DFT results

formula	space group	method	result
CsSb<sub>4</sub>O<sub>6</sub>Br	P6/mmm	r2SCAN+rVV10 shifted to the HSE06 gap	refractive index n (λ → ∞) 1.97; electronic contribution to the dielectric constant 3.87; refractive index at 589 nm 2.04; long-wavelength Δn 0.141; refractive-index anisotropy at 589 nm 0.168; reciprocal dispersive power 19
Sr2Ni3AgSb4	P-4m2	r2SCAN	bare plasma frequency ω<sub>pl</sub> 3.78 eV; rms band velocity at the Fermi level 5.27 ×10⁵ m/s; product of electrical resistivity ρ and carrier mean free path λ 19.2 ×10⁻¹⁶ Ω m²; smallest intraband plasma frequency 3.21 eV; largest intraband plasma frequency 4.04 eV; ρλ product along the best axis 16.7 ×10⁻¹⁶ Ω m²
Cr<sub>3</sub>Ti<sub>3</sub>Nb<sub>2</sub>O<sub>16</sub>	P1	r2SCAN+U	depth of the other spin channel's band edge below the valence band maximum 1.22 eV; energy separation between the spin-up and spin-down conduction band minima 1.58 eV
Cu6NbVSe8	P-42m	HSE06	calculated electronic band gap 1.81 eV
YAg<sub>2</sub>GeSe<sub>4</sub>	Cm	r2SCAN	ε<sub>2</sub>^inter(0.5 eV) 16; ε<sub>2</sub>^inter(0.75 eV) 2.8; ε<sub>2</sub>^inter(1 eV) 3.3; ε<sub>2</sub>^inter(1.25 eV) 4.0; ε<sub>2</sub>^inter(1.5 eV) 3.3; ε<sub>2</sub>^inter(2 eV) 2.3
ThPd<sub>6</sub>Hg	P4/mmm	r2SCAN	D(E<sub>F</sub>) with spin-orbit interaction 0.41 per eV per atom
Ag₂CeNa₂S₄	C2/m	r2SCAN	mean Na Bader volume 10.3 Å³; mean Ag Bader volume 20.3 Å³; mean Ce Bader volume 18.2 Å³; mean S Bader volume 30.6 Å³
SnH<sub>2</sub>I<sub>2</sub>	C2/m	r2SCAN + spin-orbit coupling	SOC-induced valence-band spin splitting 0.00 meV; k-linear spin-splitting coefficient of the valence band 0.00 eV Å; spin-splitting energy ΔE (CB) 0.00 meV; conduction-band spin-splitting coefficient α 0.00 eV Å
Sr<sub>4</sub>BiSbN	Cmcm	r2SCAN+rVV10	d<sub>NN</sub>(Sr–N) 2.54 Å; d<sub>NN</sub>(Sr–Bi) 3.39 Å; d<sub>NN</sub>(Sr–Sb) 3.39 Å
YNiRuGe<sub>2</sub>	I-4m2	r2SCAN	real part of the dielectric constant at a wavelength of 633 nm -3.3; ε″(633 nm) 13
GaAlCrF<sub>6</sub>	C2	r2SCAN+U shifted to the HSE06 gap	refractive index n (λ → ∞) 1.50; electronic contribution to the dielectric constant 2.26; refractive index at 589 nm 1.52; long-wavelength Δn 0.009; refractive-index anisotropy at 589 nm 0.010; reciprocal dispersive power 45
BaY<sub>2</sub>Zn<sub>3</sub>	P4/mmm	r2SCAN	width of the energy range where the principal components of Re ε differ in sign 0.00 eV; interband ε<sub>2</sub> averaged over 800–2500 nm 29